DFT results

Q: What does r²SCAN give for trigonal SnGe3O8 in P3221, trigonal?
A: The shear modulus is 18 GPa and the Young's modulus is 46 GPa.

Task: estimate the r2SCANh result for orthorhombic K3B5O8(OH)2 in Fdd2, orthorhombic.
Answer: static permittivity 5.9